Formula & Case & Functional & Remark & ΔE_seg (bulk Mo substitutional reference, negative = exothermic segregation) [eV] \\
\hline
Sb at a Σ17(530)[001] STGB of bcc Mo & segregation site: most compressed Mo, boundary area per solute atom = 0.87 nm² & r²SCAN & this method missed its lab check & -0.23 \\